Simulation summary

Compound; Space group; System; Functional; Quadrupole coupling eQVzz/h of ¹⁴N [MHz]; Net spin on the atom (in its Voronoi cell) [electrons]
2H-aluminum nitride; -; vanadium-for-aluminum substitution, charge 0, spin 1, about C3v symmetry, nucleus: N with 3 Al at 1.87 to 1.89 Å and 1 V at 1.97 Å, 1.97 Å from the atom with the most spin, mean of 3 alike; r2SCAN on HSE06 geometries; -0.12; 0.021
wurtzite gallium nitride; P63mc, no. 186; Al_Ga–Cd_Ga, charge 0, spin 1/2, about Cs symmetry, nucleus: N with 3 Ga at 1.90 to 1.92 Å and 1 Cd at 2.14 Å, 3.55 Å from the atom with the most spin, mean of 2 alike; r2SCAN on HSE06 geometries; -0.84; 0.056